DFT results

| compound | space group | case | theory | remark | result |
|---|---|---|---|---|---|
| initially bare α-Al2O3(0001), after replacing 10.2 O per nm² by S | - | 1.37 nm² cell | HSE06//r2SCAN+rVV10 | a rebuilt layer, which a real surface needn't reach | vacuum-referenced VBM of the slab's upper half -7.36 eV; LUMO energy of the top half of the slab with respect to the vacuum level -3.03 eV |
| Bi₃SbTe₆ | R3̄m | interstitial C, an ordered alloy | r2SCAN+rVV10 | - | Bader charge on C for defect charge state q = +4 -1.00 e; Bader charge on C for defect charge state q = +1 -1.09 e; Bader charge on C for defect charge state q = -2 -1.28 e |
| 4H-polytype SiC(0001) carrying one H on every surface Si atom | - | reaction Si-H* + ZnEt2 → Si-ZnEt* + C2H6 (ligand exchange on a hydrogen-ended surface), 0.98 nm² cell | transition-state theory on rev-vdW-DF2//r2SCAN+rVV10 | not checked against measurements; on the hexagonally stacked one of this polytype's two terraces | log_10 r for barrier crossing from the gas phase (r in s⁻¹ per unoccupied site, p = 1 Torr, T = 100 °C) -16.4; log_10 r for barrier crossing from the gas phase (r in s⁻¹ per unoccupied site, p = 1 Torr, T = 200 °C) -12.7; log_10 r for barrier crossing from the gas phase (r in s⁻¹ per unoccupied site, p = 1 Torr, T = 300 °C) -10.2; log_10 r for barrier crossing from the gas phase (r in s⁻¹ per unoccupied site, p = 1 Torr, T = 400 °C) -8.4; log10 of the rate constant (s⁻¹) for reaction from the adsorbed state at 100 °C -9.4; log10 of the rate constant (s⁻¹) for reaction from the adsorbed state at 200 °C -4.7 |
| amorphous multicomponent oxide with In, Ga and Zn cations in a mole ratio of 2:1:3 | - | In atom (bonded to 6 O; 3.15 Å from the defect) (the lower in shift of 2 such) at interstitial H (charge -1; as a hydroxyl; nearest metals Zn at 2.5 Å, In at 2.7 Å, Zn at 2.7 Å, Zn at 2.8 Å and In at 3.1 Å) | r²SCAN | not checked against measurements; a learned potential made the glass; metals trap two of the electrons, and in HSE06 such forms are almost never as stable as charge +1; includes a lasting rearrangement of the glass; without the cell's charged background, about 0.2 eV higher per unit of positive charge; with the core hole its sign may differ | In 1s BE shift (initial state only) vs. mean In BE of the defect-free film -0.53 eV; initial-state contribution to the In 1s binding energy shift, referenced to the same atom with no defect present -0.16 eV |
| clean (101̄0) surface of β-Si₃N₄ | - | C atom (bonded to 3 H and C; C-C 1.52 Å) of intact adsorbed ZnEt2, coverage 0.76 per nm² | r2SCAN ΔSCF on r2SCAN+rVV10 geometries | not checked against measurements; at best metastable, as a reacted form is lower | core-level C 1s binding-energy shift relative to C bonded to 3 H and C in gaseous ZnEt2 -0.44 eV; initial-state part of the C 1s shift (relative to C bonded to 3 H and C in gaseous ZnEt2) 0.79 eV; relaxation (final-state) contribution to the C 1s core-level shift relative to C bonded to 3 H and C in gaseous Zn(C2H5)2 -1.23 eV |
| adsorbed SiOC(CF₃)(CHC(CF₃)(O)) on Ir(100) | - | - | rev-vdW-DF2 | some starts fell apart, so it may be short-lived | shortest O-Ir distance (adsorbate O, surface Ir) 2.07 Å; shortest C-Ir distance (adsorbate C, surface Ir) 2.11 Å; shortest Si-Ir distance (adsorbate Si, surface Ir) 2.35 Å; longest O-C bond length in the adsorbate 1.35 Å; maximum C-C bond length within the adsorbate 1.64 Å; O–Si bond length in the adsorbate 1.76 Å |
| α-cristobalite SiO₂(101) surface with 4.9 single silanol groups per nm² | - | band of the Si-O stretch of OH bonded to Si (mixed with the bend of OH bonded to Si; motion of the slab's own bonds; the higher in wavenumber of 2 such; one mode per cell) at the reacting site before the step O-H* + Ir(MeCp)(chd) → O-Ir(chd)* + MeCpH (chd = 1,3-cyclohexadiene), 1.6 nm² cell | GGA-PBEsol | not checked against measurements; rough, from few k-points | infrared band strength per cell, summed over the two in-plane axes 85 km/mol |
| reaction Al(dmap)* → Al* + dmap* on Al/Cu-terminated θ-CuAl2(101) | - | dmap: 1-dimethylamino-2-propoxide | optB88-vdW//rev-vdW-DF2 | the same calculation in rev-vdW-DF2 missed its lab check; the saddle has no imaginary mode on a rigid slab | Ea from the adsorbed reactant 1.04 eV |
| single-layer HfSe₂ stacked on polar single-layer In₂S₃ with the α-In₂Se₃ structure | - | 1×1 on 1×1 cells, the polar layer strained to fit, as the polar layer's dipole switches from away from HfSe2 to toward it | r2SCAN+rVV10 | not checked against measurements | ESP step change (top-side vacuum minus bottom-side vacuum) 3.293 V |
| m-hafnium oxide | - | pair made of an In-on-Hf substitution and interstitial Li, charge -1, spin 1/2, about C1 symmetry, nucleus: O with 4 Hf at 2.12 to 2.28 Å, 2.14 Å from the atom with the most spin | HSE | this charge is never the stable one | ¹⁷O principal hyperfine coupling constant (smallest in magnitude) 5.03 MHz; ¹⁷O A-tensor eigenvalue of intermediate magnitude 7.25 MHz; ¹⁷O A-tensor eigenvalue of largest magnitude -14.4 MHz; core spin-polarisation contribution to A_iso(¹⁷O) 3.51 MHz |
| HCOOH* dissociation into COOH* + H* on the Mo(110) surface at an acac coverage of 2.3 nm⁻² | - | 1.75 nm² cell, acac: acetylacetonate | harmonic transition-state theory on RPBE//rev-vdW-DF2 | the layer has a lower arrangement that the search missed; the saddle is mainly another motion than the bond's breaking | log10(k_rev/s⁻¹) at 300 °C, per site at unit coverages 6.8 |
| dicobalt silicide (Co₂Si) | Pnma | random substitution of cobalt by silicon, 6.2 per 100 lattice sites, or 9% of the Co sites, begun with parallel moments, atoms at rest, averaged over directions | r2SCAN + Kubo-Greenwood on PBEsol geometries | may be somewhat high, as the method gives the perfect crystal a resistivity too; the host has few or slow carriers, so it may be off severalfold; any ferromagnetism of this host is weak, and may not be real; this functional tends to overestimate metals' moments | spin-resolved residual resistivity for spin aligned with the starting magnetization 230 μΩ·cm; residual resistivity ρ_↓ of the spin channel antiparallel to the initial magnetic moments 740 μΩ·cm |